We ran r²SCAN on a Zn atom (neighbours O at 1.91, 1.91 and 2.06 Å; nearest metal Ga at 2.88 Å; 1.98 Å from the defect) at an O vacancy (charge +1; the missing O was bonded to 1 In, 1 Ga and 2 Zn; nearest metals Ga at 1.9 Å, Zn at 2.0 Å, Zn at 2.3 Å, In at 2.8 Å and Ga at 3.5 Å) in amorphous InGaZnO_x (In/Ga/Zn molar ratio 1/3/6) (remark: not checked against measurements; a learned potential made the glass; the isotropic part lacks core polarization; this form is never the stable one in HSE06) and found that its isotropic part of the ⁶⁷Zn hyperfine interaction is 151 MHz, its smallest-magnitude principal value of the ⁶⁷Zn hyperfine tensor is 141 MHz, its principal ⁶⁷Zn HFCC (middle in magnitude) is 145 MHz and its largest-magnitude principal value of the ⁶⁷Zn hyperfine tensor is 165 MHz.

We ran r²SCAN on a Zn atom (neighbours O at 1.95, 1.96, 2.02 and 2.10 Å; H at 1.86 Å; nearest metal Zn at 2.88 Å; 1.86 Å from the defect) at interstitial H (charge 0; as H on metal; nearest metals Zn at 1.9 Å, Zn at 1.9 Å, Zn at 2.8 Å, Ga at 2.9 Å and Ga at 3.4 Å) in amorphous GaZnO_x (Ga/Zn = 1/2) (remark: a learned potential made the glass; the structure isn't a minimum in HSE06; the isotropic part lacks core polarization; this form is never the stable one in HSE06) and found that its isotropic part of the ⁶⁷Zn hyperfine interaction is -35.9 MHz, its smallest-magnitude principal value of the ⁶⁷Zn hyperfine tensor is -22.0 MHz, its principal ⁶⁷Zn HFCC (middle in magnitude) is -38.6 MHz and its largest-magnitude principal value of the ⁶⁷Zn hyperfine tensor is -47.1 MHz.

When a Zn atom (neighbours O at 1.89, 1.98, 1.99 and 2.14 Å; H at 1.71 Å; nearest metal Zn at 2.77 Å; 1.71 Å from the defect) at interstitial H (charge 0; as H on metal; nearest metals Zn at 1.7 Å, Zn at 1.7 Å, Zn at 2.4 Å, Ga at 3.0 Å and Ga at 3.3 Å) in amorphous GaZnO_x (Ga/Zn = 1/5) is calculated with HSE06 on r2SCAN geometries (remark: a learned potential made the glass; the isotropic part lacks core polarization; this form is never the stable one in HSE06), the isotropic part of the ⁶⁷Zn hyperfine interaction is -56.6 MHz, the smallest-magnitude principal value of the ⁶⁷Zn hyperfine tensor is -34.8 MHz, the principal ⁶⁷Zn HFCC (middle in magnitude) is -64.2 MHz and the largest-magnitude principal value of the ⁶⁷Zn hyperfine tensor is -70.6 MHz.

When a Zn atom (neighbours O at 1.85, 1.86 and 2.02 Å; nearest metal In at 3.05 Å; 2.39 Å from the defect) at an O vacancy (charge +1; the missing O was bonded to 1 In, 1 Ga and 2 Zn; nearest metals In at 1.8 Å, Zn at 2.4 Å, Zn at 2.4 Å, Ga at 2.7 Å and Zn at 3.4 Å) in amorphous InGaZnO_x (In/Ga/Zn molar ratio 1/1/2) is calculated with r²SCAN (remark: not checked against measurements; a learned potential made the glass; the isotropic part lacks core polarization; this form is never the stable one in HSE06), the isotropic part of the ⁶⁷Zn hyperfine interaction is -6.4 MHz, the smallest-magnitude principal value of the ⁶⁷Zn hyperfine tensor is 1.6 MHz, the principal ⁶⁷Zn HFCC (middle in magnitude) is -6.8 MHz and the largest-magnitude principal value of the ⁶⁷Zn hyperfine tensor is -13.9 MHz.

When a Zn atom (neighbours O at 1.98, 2.01 and 2.09 Å; nearest metal Zn at 2.73 Å; 1.57 Å from the defect) with the most spin in its sphere at an O vacancy (charge +1; the missing O was bonded to 1 Ga and 2 Zn; nearest metals Zn at 1.6 Å, Zn at 2.0 Å, Ga at 2.8 Å, Ga at 3.2 Å and Ga at 3.4 Å) in amorphous GaZnO_x (Ga/Zn = 1/1) is calculated with HSE06 on r2SCAN geometries (remark: not checked against measurements; a learned potential made the glass; the isotropic part lacks core polarization; this form is never the stable one in HSE06), the isotropic part of the ⁶⁷Zn hyperfine interaction is 637 MHz, the smallest-magnitude principal value of the ⁶⁷Zn hyperfine tensor is 624 MHz, the principal ⁶⁷Zn HFCC (middle in magnitude) is 625 MHz and the largest-magnitude principal value of the ⁶⁷Zn hyperfine tensor is 660 MHz.

When a Zn atom (neighbours O at 1.93, 1.96, 2.05 and 2.06 Å; H at 1.87 Å; nearest metal Zn at 2.77 Å; 1.87 Å from the defect) at interstitial H (charge 0; as H on metal; nearest metals Zn at 1.6 Å, Zn at 1.9 Å, In at 2.4 Å, Zn at 3.1 Å and Zn at 3.2 Å) in amorphous InZnO_x (In/Zn = 1/1) is calculated with HSE06 on r2SCAN geometries (remark: a learned potential made the glass; the structure isn't a minimum in HSE06; the isotropic part lacks core polarization; this form is never the stable one in HSE06), the isotropic part of the ⁶⁷Zn hyperfine interaction is -36.8 MHz, the smallest-magnitude principal value of the ⁶⁷Zn hyperfine tensor is -28.1 MHz, the principal ⁶⁷Zn HFCC (middle in magnitude) is -37.4 MHz and the largest-magnitude principal value of the ⁶⁷Zn hyperfine tensor is -44.8 MHz.

When a Zn atom (neighbours O at 1.89, 1.92, 2.02 and 2.16 Å; nearest metal Zn at 2.66 Å; 2.46 Å from the defect) at an O vacancy (charge +1; the missing O was bonded to 1 In and 2 Zn; nearest metals In at 1.4 Å, Zn at 2.5 Å, Zn at 2.8 Å, In at 3.0 Å and Zn at 3.2 Å) in amorphous In-Ga-Zn oxide (In:Ga:Zn = 2:1:3) is calculated with LAK on r2SCAN geometries (remark: not checked against measurements; a learned potential made the glass; the isotropic part lacks core polarization; this form is never the stable one in HSE06), the isotropic part of the ⁶⁷Zn hyperfine interaction is -10.2 MHz, the smallest-magnitude principal value of the ⁶⁷Zn hyperfine tensor is -8.6 MHz, the principal ⁶⁷Zn HFCC (middle in magnitude) is -10.1 MHz and the largest-magnitude principal value of the ⁶⁷Zn hyperfine tensor is -12.0 MHz.

When a Zn atom (neighbours O at 1.97, 2.02, 2.03 and 2.05 Å; H at 1.71 Å; nearest metal Zn at 2.79 Å; 1.71 Å from the defect) at interstitial H (charge 0; as H on metal; nearest metals Zn at 1.7 Å, Zn at 2.1 Å, Zn at 2.5 Å, Zn at 2.8 Å and Zn at 3.1 Å) in amorphous InZnO_x (In/Zn = 1/3) is calculated with r²SCAN (remark: a learned potential made the glass; the structure isn't a minimum in HSE06; the isotropic part lacks core polarization; this form is never the stable one in HSE06), the isotropic part of the ⁶⁷Zn hyperfine interaction is -44.1 MHz, the smallest-magnitude principal value of the ⁶⁷Zn hyperfine tensor is -22.6 MHz, the principal ⁶⁷Zn HFCC (middle in magnitude) is -45.5 MHz and the largest-magnitude principal value of the ⁶⁷Zn hyperfine tensor is -64.1 MHz.

We ran HSE06 on r2SCAN geometries on a Zn atom (neighbours O at 1.91, 1.95 and 1.96 Å; H at 1.71 Å; nearest metal Zn at 2.81 Å; 1.71 Å from the defect) at interstitial H (charge 0; as H on metal; nearest metals Zn at 1.7 Å, Zn at 1.9 Å, In at 2.7 Å, Ga at 2.9 Å and Ga at 3.1 Å) in a-InGaZnO₄ obtained at a quenching rate of 270 K ps⁻¹ (remark: a learned potential made the glass; the structure isn't a minimum in HSE06; the isotropic part lacks core polarization; this form is never the stable one in HSE06) and found that its isotropic part of the ⁶⁷Zn hyperfine interaction is 0.3 MHz, its smallest-magnitude principal value of the ⁶⁷Zn hyperfine tensor is -7.6 MHz, its principal ⁶⁷Zn HFCC (middle in magnitude) is -13.6 MHz and its largest-magnitude principal value of the ⁶⁷Zn hyperfine tensor is 22.1 MHz.

When a Zn atom (neighbours O at 1.87, 1.97, 2.01, 2.24 and 2.34 Å; nearest metal Ga at 2.84 Å; 3.97 Å from the defect) at interstitial H (charge 0; as H on metal; nearest metals Zn at 1.8 Å, Zn at 1.9 Å, Zn at 2.8 Å, Zn at 3.1 Å and Ga at 3.3 Å) in amorphous GaZnO_x (Ga/Zn = 2/1) is calculated with LAK on r2SCAN geometries (remark: a learned potential made the glass; the isotropic part lacks core polarization; this form is never the stable one in HSE06), the isotropic part of the ⁶⁷Zn hyperfine interaction is 19.6 MHz, the smallest-magnitude principal value of the ⁶⁷Zn hyperfine tensor is 16.6 MHz, the principal ⁶⁷Zn HFCC (middle in magnitude) is 17.9 MHz and the largest-magnitude principal value of the ⁶⁷Zn hyperfine tensor is 24.4 MHz.

When a Zn atom (neighbours O at 1.93, 1.94 and 1.97 Å; nearest metal Ga at 2.95 Å; 2.34 Å from the defect) at an O vacancy (charge +1; the missing O was bonded to 2 Ga and 1 Zn; nearest metals Ga at 1.5 Å, Zn at 2.3 Å, Ga at 2.4 Å, Ga at 3.0 Å and Zn at 3.5 Å) in amorphous GaZnO_x (Ga/Zn = 5/1) is calculated with HSE06 on r2SCAN geometries (remark: not checked against measurements; a learned potential made the glass; the isotropic part lacks core polarization; this form is never the stable one in HSE06), the isotropic part of the ⁶⁷Zn hyperfine interaction is 30.4 MHz, the smallest-magnitude principal value of the ⁶⁷Zn hyperfine tensor is 27.1 MHz, the principal ⁶⁷Zn HFCC (middle in magnitude) is 28.5 MHz and the largest-magnitude principal value of the ⁶⁷Zn hyperfine tensor is 35.5 MHz.

We ran r²SCAN on a Zn atom (neighbours O at 1.91, 1.94 and 1.96 Å; nearest metal Zn at 2.82 Å; 1.89 Å from the defect) at an O vacancy (charge +1; the missing O was bonded to 2 In and 2 Zn; nearest metals Zn at 1.8 Å, Zn at 1.9 Å, In at 2.2 Å, In at 2.6 Å and Ga at 3.3 Å) in amorphous InGaZnO_x (In/Ga/Zn molar ratio 2/1/2) (remark: not checked against measurements; a learned potential made the glass; it may ionize in a larger cell; the isotropic part lacks core polarization; this form is never the stable one in HSE06) and found that its isotropic part of the ⁶⁷Zn hyperfine interaction is 156 MHz, its smallest-magnitude principal value of the ⁶⁷Zn hyperfine tensor is 146 MHz, its principal ⁶⁷Zn HFCC (middle in magnitude) is 150 MHz and its largest-magnitude principal value of the ⁶⁷Zn hyperfine tensor is 171 MHz.